Calculated properties

r²SCAN predicts that W-for-Ti substitution at the TiSi2(111)/Si(001) interface, TiSi2 in the C54 phase (1.12×10¹⁴ per cm²) (remark: an idealized interface; this method failed its lab check) has an energy of an interstitial in bulk Si relative to the main interface site of 4.35 eV, a relative energy of the substitutional impurity on the Ti site in the third atomic layer of C54-TiSi2, referenced to the main interface site of 0.00 eV and a site energy of the impurity at a bulk Ti lattice site in C54-phase TiSi2 with respect to the main interface site of 0.03 eV.

r²SCAN gives Mg in place of Ga at the interface of Pt(110) on β-Ga2O3(100) (1.89×10¹⁴ per cm²) (remark: a lone dopant may differ; an idealized interface; this method failed its lab check on Si and Ge) a substitutional impurity energy on the Ga site in bulk β-Ga2O3, relative to the main interface site of 1.41 eV, an E_rel vs. main interface site, impurity substituting for gallium in the sixth monolayer of β-Ga2O3 of 0.89 eV, a substitutional site energy on the Ga site in the fourth atomic layer of β-Ga2O3, relative to the main interface site of 0.92 eV, a ΔE(X_Ga, layer 2 of β-Ga2O3), referenced to the main interface site of 0.44 eV and an E(X_Ga, first atomic layer of β-Ga2O3) − E(X, main interface site) of 0.00 eV.

HSE06 predicts that Pb replacing Ge or Si at the interface between Si0.75Ge0.25 and the Si(001) substrate (1.69×10¹⁴ per cm²) (remark: the alloy is an ordered stand-in) has an energy difference ΔE for Si-site substitution in bulk-like Si, measured from the main interface site of 0.03 eV, an energy for Si-site substitution in the third atomic layer of Si with respect to the main interfacial site of 0.00 eV, an energy at the substitutional site in the second Si atomic layer relative to the main interface site of 0.00 eV and a site energy when replacing silicon in the interior of Si0.75Ge0.25, with the main interface site taken as zero of 0.01 eV.

HSE06 gives the Si-on-Al or Si-on-Ga substitutional defect at the interface of Al0.25Ga0.75As on (001) GaAs (1.56×10¹⁴ per cm²) a site energy when replacing gallium in the interior of GaAs, with the main interface site taken as zero of 0.00 eV, a ΔE vs. main interface site (Ga site, 3rd atomic layer of GaAs) of 0.00 eV, a relative energy E_rel at the gallium site in the 1st atomic plane of GaAs (main interface site taken as zero) of 0.00 eV and a site energy when replacing gallium in the interior of Al0.25Ga0.75As, with the main interface site taken as zero of 0.00 eV.